HSE06 run on Zn₂MgBa (R3m, No. 160), [0001] axis strained by +2%, remaining dimensions unchanged finished: density of states within about 0.2 eV of the Fermi level = 0.579 states/eV per atom, mean Fermi velocity = 4.961 10⁵ m/s, energy relative to the unstrained cell = 1.423 meV/atom, uniaxial stress, positive in tension = 0.780 GPa